Computed values

Formula & Symmetry & Case & experiment & Theory & Remark & Result \\
\hline
fcc metallic silver & - & at 4 GPa & - & PBE & - & density of states within about 0.2 eV of the Fermi level 0.267 states/eV per atom; mean Fermi velocity 14.13 10⁵ m/s \\
CoMo$_{2}$ & Fm$\bar{3}$m & - & - & AM05 & - & density of states within about 0.2 eV of the Fermi level 1.281 states/eV per atom \\
As$_{2}$Ba$_{2}$Ca$_{3}$O$_{2}$ & I4/mmm & - & - & PET-OMat-S (machine-learned potential) & - & shear modulus (Hill average) 26.57 GPa; Young's modulus (Hill average) 66.06 GPa; elastic constant C11 95.76 GPa; elastic constant C12 40.70 GPa; elastic constant C13 18.22 GPa; elastic constant C33 59.00 GPa \\
PbSn3O4 & - & sheet, +2.4% uniaxial strain along a shortest lattice vector, other dimensions held & - & PBEsol & doubtful & ionization energy 4.63 eV \\
α-Ta5Si3 & I4/mcm & started as I4/mcm & density = 13.06 g/cm³ (given as specific gravity), a = 9.862, c = 5.05 Å (W5Si3 type (D8m)) & PBEsol & - & density 13.15 g/cm³; mean distance to the nearest neighbour 2.550 Å; lattice constant a 6.502 Å; lattice constant c 11.82 Å; shortest distance from Ta to another atom 2.549 Å \\
Li$_{2}$MnO$_{6}$Se & Pnn2 & - & - & PBE+U & - & lattice constant a 4.828 Å; lattice constant b 4.925 Å; lattice constant c 8.061 Å \\
HfN$_{4}$TiZr$_{2}$ & Pmm2 & +3% biaxial strain in the (001) plane & - & PBEsol & - & density of states within about 0.2 eV of the Fermi level 0.370 states/eV per atom; energy relative to the unstrained cell 31.31 meV/atom; mean in-plane stress, positive in tension 14.66 GPa \\
Mo$_{4}$S$_{2}$Se$_{3}$Te$_{3}$ & Pm & +1.5% uniaxial strain along [100] & - & PBE+D3(BJ) & - & lattice constant a 6.037 Å; lattice constant b 3.287 Å; lattice constant c 12.72 Å; density 7.028 g/cm³; mean distance to the nearest neighbour 2.557 Å; shortest distance from Se to its first shell of neighbours 2.514 Å \\
FeMnNi$_{6}$ & P4/mmm & - & - & PBEsol & - & net magnetic moment 1.21 μB/atom \\
tellurium (Te) & C2/m & - & - & LDA & doubtful: it includes the strain energy of another functional's geometry & energy relative to the Pm-3m structure 2.62 meV/atom \\
In$_{2}$N$_{5}$Sc$_{2}$Y & Cm & - & - & SevenNet-0 (machine-learned potential) & - & bulk modulus 161 GPa \\
Co$_{3}$Fe$_{3}$PtW & P$\bar{4}$m2 & - & - & PBEsol & - & density of states within about 0.2 eV of the Fermi level 0.967 states/eV per atom; spin polarisation near the Fermi level -29.27 %; largest spin moment on one atom 2.344 μB \\